gaseous C6H5F, name: fluorobenzene by binary-encounter-Bethe (BEB) theory on Hartree-Fock orbitals with an ωB97M-V threshold (remark: not checked against measurements) -> Maxwellian EII rate coefficient at kT_e = 2 eV 3.7e-16 m³/s, Maxwellian EII rate coefficient at kT_e = 3 eV 2.6e-15 m³/s, Maxwellian EII rate coefficient at kT_e = 5 eV 1.6e-14 m³/s, Maxwellian EII rate coefficient at kT_e = 10 eV 8.1e-14 m³/s